Compound; System; Functional; Remark; Relative enthalpy at 298 K (vs. separated reactants) [kJ mol⁻¹]
reactant complex of the gas-phase ligand exchange Al(CH3CH(CH3)O)(CH3)2 + SiH2Cl2 → Al(CH3)2Cl + SiH2ClOCH(CH3)2; singlet; ωB97M-V//ωB97X-D3(BJ); not checked against measurements; -49.1
reactant complex of the gas-phase oxidative addition Ru(PhEt) + HI → RuH(PhEt)I; "triplet; PhEt: ethylbenzene"; ωB97M-V//ωB97X-D3(BJ) (ωB97X-V for some structures); not checked against measurements; -71.9
MoO₂Cl₂···HCHO reactant complex on the gas-phase addition pathway to Mo(HCOO)(OH)Cl₂; singlet; PBE0-D3(BJ)//ωB97X-D3(BJ); not checked against measurements; -28.9
pre-reactive complex of the abstraction TiCl₄ + SiH₃ → TiCl₃ + SiH₃Cl in the gas phase; doublet; PBE0-D3(BJ)//ωB97X-D3(BJ); not checked against measurements; -5.1
pre-reaction complex of the gas-phase ligand exchange RhCl(PF₃)₂ + BH₃ → RhH(PF₃)₂ + BH₂Cl; singlet; r2SCAN-D4//ωB97X-D3(BJ); not checked against measurements; -116.2
post-reaction complex of the gas-phase protolysis InCl₃ + HI → InCl₂I + HCl; singlet; r2SCAN-D4//ωB97X-D3(BJ); not checked against measurements; -61.2
exit-channel complex of the gas-phase IrF₆ + SiCl₃ → IrF₅ + SiCl₃F abstraction; triplet; PW6B95-D3(BJ)//ωB97X-D3(BJ); "not checked against measurements; strong spin-orbit coupling is left out"; -410.2
the product complex of the gas-phase ligand exchange Ga(CH3)3 + BH3 → GaH(CH3)2 + BH2CH3; singlet; ωB97M-V//ωB97X-D3(BJ); not checked against measurements; -139.0
product complex (PC) for the ligand exchange HfF₄(g) + Al(C₂H₅)₃(g) → Hf(C₂H₅)F₃(g) + Al(C₂H₅)₂F(g); singlet; r2SCAN-D4//ωB97X-D3(BJ); not checked against measurements; -144.0
intermediate of the gas-phase oxidative addition Ru(chd)(CO)2 + HCl → RuH(chd)Cl(CO)2; "singlet, with both the old and the new bonds; chd: 1,3-cyclohexadiene"; ωB97M-V//ωB97X-D3(BJ); not checked against measurements; -32.3
the reactant complex of the gas-phase oxidative addition Rh(CH2CHCH2)(CO) + Si2H6 → Rh(CH2CHCH2)(SiH3)2(CO); singlet; r2SCAN-D4//ωB97X-D3(BJ); not checked against measurements; -158.9
reactant complex of the gas-phase reaction Ru(chd)(CO)2 + HOSiH2OSiH2OH → RuH(OSiH2OSiH2OH)(chd)(CO)2; "singlet; second reactant: a molecular model of a pair of neighbouring silanols; surface modeled: silica; chd: 1,3-cyclohexadiene"; r2SCAN-D4//ωB97X-D3(BJ); not checked against measurements; -119.3
pre-reaction adduct for gas-phase formation of Al(OSiH₂OSiH₂OH)(CH₃)₂ and CH₄ from Al(CH₃)₃ and HOSiH₂OSiH₂OH; "singlet; second reactant: a molecular model of a pair of neighbouring silanols; surface modeled: silica"; r2SCAN-D4//ωB97X-D3(BJ); not checked against measurements; -80.3
entrance-channel complex of the gas-phase Al(CH₃)₃ + Cl → Al(CH₂)(CH₃)₂ + HCl abstraction; doublet; PW6B95-D3(BJ)//ωB97X-D3(BJ); not checked against measurements; -200.5
intermediate of the gas-phase ligand exchange Ir(acac)(CO)2 + SiH2Cl2 → IrH(CO)2 + SiHCl2OC(CH3)(CHC(CH3)(O)); "singlet, whose only reacting bonds are the old Ir-O and the new Ir-H, off the path; acac: acetylacetonate"; r2SCAN-D4//ωB97X-D3(BJ); not checked against measurements; -48.0
the product complex of the gas-phase ligand exchange Ni(CH2CHCH2)2 + AlH3 → NiH(CH2CHCH2) + AlH2(CH2CHCH2); singlet; PBE0-D3(BJ)//ωB97X-D3(BJ); not checked against measurements; -122.7